Computed values

Compound	Space group	Case	Method	Remark	Result
ordered InP₀.₅Sb₀.₅	No. 115	-	r²SCAN+rVV10	doubtful: the gap is so narrow that the bands may be crossed or inverted	calculated Eg^dir 0.086 eV
GaAl3N4	P-43m	+2% biaxial strain in the (001) plane	DFT-PBE	-	lowest optical phonon frequency at Γ (imaginary shown as negative) 238.4 cm⁻¹; ⟨ε∞⟩ 4.977
MgTi₄O₈	No. 166	(0001) in-plane biaxial strain of +1.5%	DFT (LDA)	-	cell volume per atom 11.0 A^3/atom
SnBi₂Te₄	-	atomically thin sheet	PET-OMat-S (machine-learned potential)	-	average two-dimensional elastic modulus E2D 58.53 N/m
Sr₂RhO₂S₂	No. 139	-	MACE-MPA-0 (machine-learned potential)	-	cell volume per atom 19.0 A^3/atom
Ca₄Sb₂O	No. 139	lattice fixed to that of Ca₄As₂O	DFT-PBE	-	lowest optical phonon frequency at Γ (imaginary shown as negative) 84.03 cm⁻¹
CsRbFCl	P4mm	+1.5% uniaxial strain along [110], other dimensions held	DFT-PBE	-	calculated bandgap 4.72 eV
RbO₄Cl	No. 216	(001) plane strained biaxially by +2.4%, remaining dimensions unchanged	PBE0@PBE	-	calculated bandgap 7.68 eV
Hf₄C₃Si	No. 194	-	r²SCAN+SOC	doubtful	DOS within ~0.4 eV of EF 0.186 states/eV per atom
ordered SnS₁.₂₅Se₀.₇₅	No. 8	-	MACE-MPA-0+D3(BJ) (machine-learned potential)	-	bulk modulus K 36 GPa
Na₂CO₃	No. 12	-	PBEsol+D3(BJ)	doubtful	hole effective mass (harmonic mean over directions) 2.860 m0
K2LiSb	Cmcm	-	PBE+U	without LO-TO splitting	highest optical phonon frequency at Γ 435 cm⁻¹
ordered Co₂In₀.₅Al₀.₅B₂	No. 65	-	DFT (r2SCAN)	-	ΔHf -0.13 eV per atom
ordered Cd₀.₅Zn₀.₅O	No. 123	-	DFT (LDA)	doubtful: it includes the strain energy of another functional's geometry	ΔHf -1.13 eV per atom
LuScAlN₃	No. 44	-	PET-OMat-S+D3(BJ) (machine-learned potential)	without LO-TO splitting	highest optical phonon frequency at Γ 625 cm⁻¹
Gd₂SnS₅	No. 55	-	PBE+U	-	maximum site-projected spin moment 6.870 Bohr magnetons
BaCaHf2O6	I-42m	-	MACE-MPA-0+D3(BJ) (machine-learned potential)	-	ΔHf -3.59 eV per atom
Co₃Ge₂	No. 187	-	DFT (LDA)	-	DOS within ~0.2 eV of EF 1.054 states/eV per atom; spin polarization near EF -33.08 %; maximum site-projected spin moment 0.607 Bohr magnetons
ordered In₀.₇₅Ga₀.₂₅P₀.₂₅As₀.₇₅	No. 6	-	SCAN	-	ΔHf -0.32 eV per atom
TiMo	No. 65	-	WC	-	DOS within ~0.2 eV of EF 1.165 states/eV per atom; avg. Fermi velocity vF 4.554 10⁵ m/s
Ba2TiSnO6	P4/mmm	-	DFT-PBEsol	-	lattice constant a 4.067 Å; unit-cell parameter c 8.097 Å; mass per unit volume 6.659 g/cm3; mean nearest-neighbour (NN) spacing 2.166 Å
ZrGeSiO₆	No. 3	-	HSE06@PBE	-	calculated bandgap 6.38 eV
Ta₂GaC MAX phase	-	uniaxial [0001] strain of +1%	DFT-PBEsol	-	calculated bandgap 0.00 eV
Ga2B3N3P2	Cm	-	DFT (r2SCAN)	-	first-shell ⟨d⟩ at the Ga site 1.953 Å